1. (110) CsCl-type ZnSc surface, 9.3 Å film: DFT (r2SCAN) surface energy σ 1.48 J m-2
2. (11-20) rhombohedral BeK4P2 surface (No. 166), 5.5 Å film: PET-MAD-S 1.6 (machine-learned potential) surface energy σ 0.28 J m-2
3. (001) orthorhombic ZrMgN2 surface (No. 62), 11.1 Å film: TM (remark: doubtful: it includes the strain energy of another functional's geometry) surface energy σ 1.62 J m-2
4. (100) tetragonal Cu5Pd4 surface (No. 139), 8.0 Å film: HISS (remark: doubtful: it includes the strain energy of another functional's geometry) surface energy σ 1.52 J m-2
5. (100) tetragonal Pt2CaGeSi surface (No. 129), 6.4 Å film: hybrid DFT (HSE06) (remark: doubtful: it includes the strain energy of another functional's geometry) surface energy σ 1.01 J m-2
6. (100) monoclinic CaSr6Ba2 surface (No. 12), 6.2 Å film: MACE-MPA-0 (machine-learned potential) surface energy σ 0.31 J m-2
7. (001) orthorhombic SnZnCa surface (No. 62), 15.9 Å film: AM05 (remark: doubtful: it includes the strain energy of another functional's geometry) surface energy σ 1.06 J m-2
8. (010) orthorhombic AuCaSr2 surface (No. 62), 20.6 Å film: hybrid DFT (HSE06) (remark: doubtful: it includes the strain energy of another functional's geometry) surface energy σ 0.42 J m-2
9. (100) orthorhombic ordered Cd0.2Zn0.8S surface (No. 44), 3.8 Å film: PET-MAD-S 1.6 (machine-learned potential) surface energy σ 0.42 J m-2
10. (100) tetragonal GaRh2CaGe surface (No. 107), 4.2 Å film: r2SCAN+SOC (remark: doubtful: it includes the strain energy of another functional's geometry) surface energy σ 1.53 J m-2
11. (010) monoclinic ZnY6Se5 surface (No. 12), 6.1 Å film: DFT (PBEsol) surface energy σ 1.02 J m-2
12. (10-10) rhombohedral ordered Cs0.25Rb0.75Au surface (No. 166), 8.3 Å film: hybrid DFT (HSE06) surface energy σ 0.16 J m-2
13. (100) monoclinic Au5Pd7 surface (No. 12), 19.2 Å film: GAM (remark: doubtful: it includes the strain energy of another functional's geometry) surface energy σ 0.89 J m-2
14. (11-20) rhombohedral Ti2HfC2 surface (No. 166), 7.9 Å film: DFT (PBEsol) surface energy σ 3.02 J m-2
15. (001) tetragonal Ni4TaP2 surface (No. 136), 7.0 Å film: hybrid DFT (HSE06) (remark: doubtful: it includes the strain energy of another functional's geometry) surface energy σ 2.17 J m-2
16. (110) columbite-type tin(IV) oxide surface, 3.7 Å film: DFT-LDA (remark: doubtful: it includes the strain energy of another functional's geometry) surface energy σ 1.35 J m-2